Calculated properties

* CrIn2SnAs4 [I-42m], (102) surface: r²SCAN+rVV10 work function 4.74 eV
* AcAl2 [P6/mmm]: DFT (PBEsol) cell volume per atom 27.0 Å3/atom
* chalcopyrite BeSiN2 [I-42d], wavelength: 589: hybrid DFT (HSE06) HSE06 refractive index at 589 nm 2.03, birefringence Δn (λ = 589 nm, HSE06 bands) 0.001
* CsCuWTe4 [I-4], (100) surface: DFT (r2SCAN) γ_surf 0.11 J/m^2
* Sr2V2AsO3 [P2/c, monoclinic]: DFT (r2SCAN) elastic shear modulus 67 GPa, E-modulus 162 GPa
* LiBa2ScSi2(001) surface [P-4m2, tetragonal]: DFT (r2SCAN) γ_surf 0.30 J/m^2
* In2GaAlAs4 [P2221]: DFT (r2SCAN) magnetic moment 0.00 μ_B/atom
* Ca4HfTi3O12(110) surface [P21/c, monoclinic]: DFT (r2SCAN) γ_surf 1.30 J/m^2